Simulation summary

crystal  system  method  remark  layer 1 contribution to the CBM (layers counted from the bottom) [%]  layer 2 contribution to the CBM (layers counted from the bottom) [%]  layer 3 contribution to the CBM (layers counted from the bottom) [%]  layer 4 contribution to the CBM (layers counted from the bottom) [%]
4-layer GaSe stack with AbbA BaaB AbbA BaaB stacking  sites lettered from the bottom, anions in capitals  HSE06 on r2SCAN+rVV10 geometries  not checked against measurements  19  31  31  19